Simulation summary

- Pr4Ru3Rh12Hg9B8 (space group P6mm, #183): r2SCAN meta-GGA energy of formation -0.45 eV/atom
- TiSn2O6 (space group Cmm2, #35): HSE06 hybrid DFT energy of formation -2.17 eV/atom
- Cu2NiSi (space group P-3m1, #164): r2SCAN meta-GGA energy of formation -0.06 eV/atom
- Be2GaPN4 (space group I-4, #82): HSE06 hybrid DFT energy of formation -0.94 eV/atom
- Cd7Zn2S8Cl2 (space group P-4m2, #115): r2SCAN+rVV10 energy of formation -0.90 eV/atom
- Zn7Be24GeTe32 (space group Cm): r2SCANh energy of formation -0.48 eV/atom
- Ag15Cd8ZnGe7BSe32 (space group P1): HSEsol energy of formation -0.36 eV/atom
- Al2GeSe (space group Pna21): HSE06 hybrid DFT energy of formation -0.42 eV/atom
- VNi12CuZn2 (space group P4/mmm, #123): r2SCAN meta-GGA energy of formation -0.11 eV/atom
- CaGdPt2 (space group P4/mmm, #123): r2SCAN meta-GGA energy of formation -1.10 eV/atom
- MnFe4Si3 (space group Amm2, #38): r2SCAN meta-GGA energy of formation -0.27 eV/atom
- Bi8As16O35 (space group P1): r2SCAN+rVV10 energy of formation -1.32 eV/atom
- La3AsN (space group Cmcm, #63): r2SCAN meta-GGA energy of formation -1.31 eV/atom
- Li7Sr8Mg3Ga8Al14N31 (space group P1, #1): r2SCAN meta-GGA energy of formation -1.09 eV/atom
- Pd3Ga7 (space group Im-3m): r2SCAN meta-GGA energy of formation -0.42 eV/atom
- IrPt6CuSi4 (space group P-42m, #111): r2SCAN meta-GGA energy of formation -0.68 eV/atom
- Li4Sc3Zr7Ir8Cu3Sn6Sb4 (space group Pm, #6): r2SCAN meta-GGA energy of formation -0.84 eV/atom
- Ir5Cd2GaB2 (space group P4/mbm, #127): r2SCAN meta-GGA energy of formation -0.25 eV/atom
- GaCl3 (space group R-3): r2SCAN+rVV10 energy of formation -1.37 eV/atom; vs expt.: GaCl3 (phase not stated): formation enthalpy -524.7 kJ/mol (298 K)
- CaDyRu2Si2 (space group P4/nmm, #129): r2SCAN meta-GGA energy of formation -0.80 eV/atom
- Na3TaF8 (sodium octafluorotantalate) (space group C2/c, #15): r2SCAN meta-GGA energy of formation -3.36 eV/atom
- Nb2SeS5 (space group P-1): r2SCAN+rVV10 energy of formation -0.90 eV/atom
- SrCa2Al2N4 (space group Pnna, #52): r2SCAN meta-GGA energy of formation -1.28 eV/atom
- BaSc8SnSb4Te5 (space group P2/m, #10): r2SCAN meta-GGA energy of formation -1.27 eV/atom